Q: What does PBEsol on rescaled r2SCAN geometries give for a freestanding 2.18-nm-thick (111)-oriented thin film of cubic NiSi2 (Fm-3m, #225) (21-atomic-layer slab, both surfaces Si-terminated, unrelaxed spacing of 0.78 Å to the subsurface Ni layer, T = 300 K, transport along [10-1]) (remark: not checked against measurements)?
A: The ballistic conductance per width (Fermi level shifted by -0.2 eV) is 12.5 G₀/nm, the ballistic conductance per width (Fermi level shifted by -0.1 eV) is 13.0 G₀/nm, the ballistic conductance per width (Fermi level shifted by +0.1 eV) is 15.5 G₀/nm and the ballistic conductance per width (Fermi level shifted by +0.2 eV) is 16.9 G₀/nm.

Task: estimate the DFT-LDA result for the polar Pca2₁ phase of Hf0.5Zr0.5O2 with 12.5 cat.% Sc and compensating vacancies on 3.12% of O sites (film orientation (001), +2% biaxial strain, Hf14Zr14Sc4O62 simulation cell, one quasi-random structure) (remark: not checked against measurements).
Answer: mean static permittivity (at fixed strain) 27.9, static permittivity normal to the film (at fixed strain) 34.4, mean optical permittivity 5.22, static permittivity along the long axis a (at fixed strain) 21.3, static permittivity along b (at fixed strain) 27.9 and static permittivity along the polar axis c (at fixed strain) 34.4